[HSE06 on r²SCAN geometries] GaAs in F-43m, No. 216, nitrogen on the arsenic sublattice at the As-core 30° Shockley partial dislocation, Burgers vector 1/6⟨112⟩, line along ⟨110⟩, glide plane (111), core structure: glide set, with its core atoms paired along the line, one defect per 16.0 Å of line (remark: the same calculation in r2SCAN missed its lab check in Si): defect–dislocation binding energy for q = 0, positive for attraction = 0.64 eV
[r²SCAN with half a core hole] amorphous Ga-Zn-O with Ga:Zn = 2:1, O atom (of a hydroxyl; neighbours Zn at 1.89 Å (which has 4 O), Zn at 1.89 Å (4 O); H at 0.992 Å; 0.99 Å from the defect) at interstitial H (charge +1; as a hydroxyl; nearest metals Zn at 2.3 Å, Ga at 2.4 Å, Zn at 2.5 Å, Ga at 2.7 Å and Ga at 3.2 Å) (remark: such values missed their lab check; a learned potential made the glass; includes a lasting rearrangement of the glass): chemical shift of the O K absorption edge onset vs. the same atom with the defect absent = 1.13 eV, O K-edge absorption centroid shift relative to the same atom without the defect = 1.31 eV
[r²SCAN+rVV10] H-saturated Si(100)-2×1 (two H per dimer, one on each Si), reaction Si-H* + Ge(NMe2)4 → Si-Ge(NMe2)3* + HNMe2 (ligand exchange on a hydrogen-ended surface), in-plane supercell area of 1.18 nm²: equilibrium length of the product's newly created Ge-Si bond = 2.42 Å
[HSE06] ordered Hf0.5Zr0.5O2 in Pc, No. 7, Al_Hf-W_Hf pair, polar orthorhombic phase, Hf and Zr in alternate (001) planes, charge -2, spin 3/2, about C1 symmetry, nucleus: W with 6 O at 2.07 to 2.17 Å, part of the defect and with the most spin (remark: transition-metal guests' couplings missed their lab check; the orbital term is left out, and may be large; the isotropic part lacks core polarization; in a test radical the isotropic part was over 25% off the all-electron value): anisotropic ¹⁸³W hyperfine coupling constant b (A∥ = a + 2b) = 2.78 MHz
[HSE06] β-Si3N4, B_Si-O_N pair, N site, CN = 3 (Si), d_avg = 1.73 Å, M = 0 μB (q = 0), 1 μB (q = -1) (remark: one charge is never the lowest (negative U); such energies were too low in their lab check): vertical absorption energy for exciting an electron from the defect at charge -1 to the conduction band = 1.58 eV, Eem for hole capture at q = -1 (vertical, if radiative) = 4.19 eV
[ωB97M-V/C-PCM//B3LYP-D4] Si-Si bond of the silicon cluster model SiH3-SiH3 undergoing oxidation by H2SO5 in aqueous solution, one-step oxidation mechanism, with 3 additional explicit waters, etchant as a preformed complex at 1 M (remark: this method missed its lab check; another saddle is lower in this method): log10 of the pseudo-first-order Eyring rate constant per bond in s⁻¹ at 25 °C and 1 mol/L preassociated etchant = -13.9
[r²SCAN+rVV10] amorphous InGaZnO4 surface model (OH coverage = 6.9 nm⁻²), band of the bend of OH bonded to two Zn (the 3rd highest in wavenumber of 3 such; one mode per cell) at the reacting site before the step O-MoO2Cl* + H2O → O-MoO2(OH)* + HCl (earlier: MoO2Cl2 binds at O-H and loses Cl as HCl), in-plane cell area of 1.2 nm² (remark: not checked against measurements; one small patch, and a learned potential made the glass): IR intensity per cell with the field normal to the surface = 31 km/mol
[r²SCAN] amorphous In-Ga-Zn-O (In:Ga:Zn = 3:1:1), O atom (bonded to 4 In at 2.13 to 2.31 Å), defect-free, melt-quenched sample 8 (remark: such values missed their lab check; a learned potential made the glass): ¹⁷O quadrupolar coupling constant C_Q = -3.00 MHz, quadrupole asymmetry parameter η = 0.78
[LDA on r²SCAN+rVV10 geometries] short-circuited metal-insulator-metal stack (metal: Rh(111), insulator: wurtzite Zn0.67Mg0.33O(0001)), tFE = 8 cation layers, ordered alloy (minority-cation zigzag chains), Rh (fcc) strained to the FE, abrupt interfaces, single domain (remark: the same calculation in r2SCAN+rVV10 missed its lab check; a band edge is near the Fermi level in r2SCAN+rVV10, so carriers may spill into the film; includes any change in the interface's bonding): change in electron Schottky barrier height on polarization reversal (P away from minus toward the electrode) = -0.56 eV
[ωB97M-V/SMD//B3LYP-D4] the aqueous cleavage of the Si-Ge bond of Si(OH)3-Ge(SiH3)3 (a cluster model of SiGe) by F⁻, 3 further explicit waters, etchant at 1 mol/L, associative path (remark: this method missed its lab check): Gibbs free energy of the reactant complex relative to the separated reactants at 25 °C = 14.7 kJ mol⁻¹, relative Gibbs energy of TS1 (Si-F formation, 25 °C, separated reactants taken as zero) = 37.2 kJ mol⁻¹, free energy of intermediate 1 (adduct) at 25 °C with respect to the separated reactants = 17.5 kJ mol⁻¹, Gibbs free energy change ΔG on going from the separated reactants to the second TS (Si–Ge scission) at 25 °C = 19.6 kJ mol⁻¹, relative free energy of the bond-cleaved second intermediate bearing a new group on its center (25 °C, sum of isolated reactants set to zero) = -25.3 kJ mol⁻¹, G(TS3, H transfer) − G(isolated reactants) at 25 °C = 4.4 kJ mol⁻¹
[collision-limit rate theory on r²SCAN-D4//ωB97X-D3(BJ)] the gas-phase ligand exchange NbHF4 + AlH3 → NbH2F3 + AlH2F (remark: not checked against measurements; no saddle was found, and the real rate may be far lower; the pair may be trapped as a complex): log10 of the upper-bound bimolecular rate constant in cm³/(molecule·s) at 100 °C (high-pressure limit) = -9.4, log10 of the upper-bound bimolecular rate constant in cm³/(molecule·s) at 200 °C (high-pressure limit) = -9.3, log10 of the upper-bound bimolecular rate constant in cm³/(molecule·s) at 300 °C (high-pressure limit) = -9.3, log10 of the upper-bound bimolecular rate constant in cm³/(molecule·s) at 400 °C (high-pressure limit) = -9.3
[HSE06 ΔSCF on r²SCAN+rVV10 geometries] bare MgO(100), Ti atom (in Cl3Ti; bonded to 3 Cl, and to 2 O of the surface) of the adsorbed product of the step TiCl4 → TiCl3* + Cl*, coverage 0.71 per nm² (remark: its lab check passed, but had no case like this; its calibration, in a metal, may not carry over; the product may have lower forms; less sure, as electrons probably drifted into a level that the hole pulls down; less sure for a transition metal in a compound): Ti 2p3/2 core-level binding energy (CLBE, from the surface's pre-adsorption vacuum level, aligned to one measured peak) = 461.87 eV
[r²SCAN] Dy2O3 in Ia-3, No. 206, Li_Dy, Wyckoff 8a site, 6-fold coordinated by O, mean neighbour distance 2.28 Å: number of unpaired non-4f electrons (q = +2) = 0.0, number of unpaired non-4f electrons (q = +1) = 1, number of unpaired non-4f electrons (q = 0) = 0.0, number of unpaired non-4f electrons (q = -1) = 1, number of unpaired non-4f electrons (q = -2) = 0.0
[rev-vdW-DF2] a bilayer of PtSSe (S-Pt-Se from the bottom) on HfS2 midway between AbC AbC and AbC BcA stacking, sites lettered from the bottom, anions in capitals, strained to a common lattice (remark: not checked against measurements): electrostatic potential offset between vacuum plateaus (top minus bottom) = 649.7 mV
[ωB97X-D3(BJ)] gas-phase protolysis SiH(N(CH3)2)3 + HCl → SiHCl(N(CH3)2)2 + HN(CH3)2: R_Si–N (reacting bond in reactant 1) = 1.72 Å, Mayer bond order of the reacting Si-N bond in the first reactant = 1.14, first reactant's Hirshfeld charge on silicon = 0.41 e, bond distance d(H–Cl) (reactant 2, reacting bond) = 1.28 Å, Mayer bond order of the reacting H-Cl bond in the second reactant = 0.99
[PBEsol] VSi2 in P6222, No. 180, vacancies created by randomly removing Si atoms, defect site fraction 5.8/100 overall, 9% on Si sites, spin-polarized with FM initial guess: typical V–V nearest-neighbor distance = 3.03 Å, typical interatomic distance from vanadium to the closest silicon atom = 2.45 Å, typical Si–Si nearest-neighbor distance = 2.45 Å
[RPBE] diffusion of the pair of substitutional Mo and a vacancy on Al sites along the Σ3 (112)[1-10] symmetric tilt grain boundary in CsCl-type IrAl (remark: not checked against measurements; a path might leave an antisite behind; not relaxed in its magnetic state): migration activation energy Ea,m parallel to [11-1] = 3.53 eV, migration barrier along the easiest direction, referenced to bulk = -0.67 eV, migration barrier in the easiest direction minus the bulk's, plus the segregation energy = -1.28 eV
[HSE06] monoclinic HfO2 in P21/c, F on O's site next to Ti on Hf's site, on the O site with 3 Hf neighbours at a mean 2.08 Å, net spin 0 μB at charge +1 and 1 μB at charge 0, in a metastable form at charge 0 (remark: the host also self-traps holes; such barriers missed their lab check, and real ones can be far lower): classical h⁺ capture barrier (CCD curve crossing, q_initial = 0) = 1.44 eV, Marcus barrier height for hole trapping at the defect with charge 0 = 1.17 eV
[PBEsol] O diffusion along the coincidence interface of Cu(111) with O-terminated α-quartz SiO2(0001), domain-matched at 4:1 surface unit cells, 0° twist, SiO2 carrying strains of 2.8% and 2.8% (remark: the same calculation in r2SCAN missed its lab check; an idealized interface): sum of migration energy along [-101] and any defect formation energy = 1.13 eV
[r²SCAN] amorphous In-Ga-O with In:Ga = 1:1, Ga atom (bonded to 6 O; 3.87 Å from the defect) at interstitial H (charge -1; as H on metal; nearest metals Ga at 1.5 Å, In at 2.3 Å, Ga at 3.2 Å, In at 3.3 Å and Ga at 3.3 Å) (remark: such values missed their lab check; a learned potential made the glass; usually not the lowest form at this charge): NQCC C_Q for Ga-71 = 6.1 MHz, quadrupole asymmetry parameter η = 0.65
[LDA] parallel bilayer of GaSe-type AlSe sliding from AbbA BccB to AbbA CaaC stacking, stacking order: bottom → top, anions: uppercase (remark: not checked against measurements): shear domain wall energy (Frenkel-Kontorova model) = 0.621 eV/nm, tensile DW energy (FK model) = 1.012 eV/nm, tensile domain wall width (Frenkel-Kontorova model) = 7.30 nm
[harmonic transition-state theory on RPBE//rev-vdW-DF2] reaction TiCpNCl3* → TiCpCl3* + N* on N/Ti-terminated TiN(100) (remark: an adsorbed state has a lower form, perhaps behind a barrier; no saddle was found on the path): log10 of the site-normalized backward rate constant in s⁻¹ at unit coverages, 300 °C = 5.4
[r²SCAN] GaP in F-43m, No. 216, interstitial lithium at the 90° Shockley partial with an gallium core, Burgers vector 1/6⟨112⟩, line along ⟨110⟩, glide plane (111), core structure: glide set, with the double-period reconstruction, one defect per 15.4 Å of line (remark: this method missed its lab check in Si; includes the potential of a charged line, which depends on the cell): binding energy to the dislocation (positive = attractive) at a Fermi level 0.45 eV above the VBM = 0.69 eV, binding energy to the dislocation (positive = attractive) at a Fermi level 1.27 eV above the VBM = 0.69 eV
[rev-vdW-DF2] decomposition of adsorbed Ir(CH2CHCH2)3 to adsorbed Ir(CH2CHCH2)2 and adsorbed CH2CHCH2 on Ir(111) with 5.0 preadsorbed O atoms per nm², in-plane cell area 1.61 nm² (remark: DFT didn't follow the whole path): breaking Ir-C bond distance at the TS = 2.61 Å, magnitude of the imaginary frequency at the transition state in the rigid-slab approximation = 45 cm⁻¹, net QTAIM charge on the adsorbate in the transition state = 0.59 e, ZPE(TS) − ZPE(reactant state) = 0.02 eV
[r²SCAN+rVV10] rock salt Al0.75Sc0.25N with Zn on 4.17% of the cation sites and Si on 4.17% of the cation sites, stress-free, one quasi-random Al32Sc12Si2Zn2N48 cell: cell volume normalised by the number of cation sites = 18.17 Å³
[HSE06-D3(BJ) on r²SCAN+rVV10 geometries] single Se atom on free-standing h-BN (monolayer), four-atom vacancy of one N and its three neighbours, 6 rim–H terminations, activated complex for permeation: calculated electronic bandgap at the Gamma point (periodic sheet, 74 atoms) = 3.32 eV
[r²SCAN+rVV10] shorted FeCAP made of (001)-oriented Pca21 ZrO2 and (111)-oriented, titanium-terminated TiN electrodes, 8 cation planes thick, rock-salt TiN strained to fit the film, abrupt single-domain model, polarization counted from cubic fluorite, with 1 O removed for each outermost cation at its top interface, polarized away from the top interface, planes counted from the interface that the polarization points away from (remark: not checked against measurements): mean QTAIM charge of the cations in cation plane 7 = 2.64 e, mean QTAIM charge of the cations in cation plane 8 = 1.92 e
[harmonic transition-state theory on RPBE//rev-vdW-DF2] Al(CH3)3* → Al(CH3)2* + CH3* elementary step on ruthenium (10-15) with 1.8 acac ligands per square nanometre, 1.69 nm² cell, acac: acetylacetonate (remark: may be too fast, as any rise to the separated fragments isn't counted): log10 k_fwd (s⁻¹) at 200 °C = 12.8, log10 k_fwd (s⁻¹) at 300 °C = 12.8, log10 k_fwd (s⁻¹) at 400 °C = 12.8, log10 of the reactive sticking coefficient at 300 °C, neglecting site blocking by the layer = 0.0
[rev-vdW-DF2] reaction Sc(Me-amd)Cp2(g) + 3/2 SiCl4(g) → ScSi(s) + 1/2 SiCl2(g) + 7 C2H2(g) + N2(g) + 5 HCl(g), Me-amd: N,N'-dimethylacetamidinate (remark: this method missed its lab check, putting depositions too far uphill): ΔEel for the reaction = 23.47 eV, ΔG_rxn (200 °C, each gas at 1 bar) = 14.04 eV, ΔG_rxn (300 °C, each gas at 1 bar) = 12.34 eV, ΔG_rxn (400 °C, each gas at 1 bar) = 10.63 eV
[PBEsol on rescaled r²SCAN geometries] ZrN in Fm-3m, O trapped at a vacancy of N, O next to 6 Zr (remark: not checked against measurements): Eb of interstitial O to the vacancy (no ZPE, Eb > 0 for attraction) = 4.36 eV, energy released when the vacancy captures an interstitial O atom (positive if exothermic, with r²SCAN zero-point correction) = 4.42 eV
[PBEsol] OH-terminated α-cristobalite SiO2(101) with 4.9 single Si-OH groups per nm², band of the O-H stretch of hydrogen-bonded OH bonded to Si (one mode per cell) at the reacting site before the step O-Hf(OMe)3* → O-HfH(OMe)2* + H2C=O (earlier: Hf(OMe)4 monomer binds at O-H and loses OMe as MeOH), in-plane cell area of 1.6 nm² (remark: such values missed their lab check in r2SCAN+rVV10): harmonic frequency = 3215 cm⁻¹
[RPBE//rev-vdW-DF2] reaction HfCpNCl* → HfCpN* + Cl* on Hf/N-terminated HfN(100) (remark: this method puts whole depositions too far uphill): reaction energy E_rxn, non-interacting separate adsorbates = 0.17 eV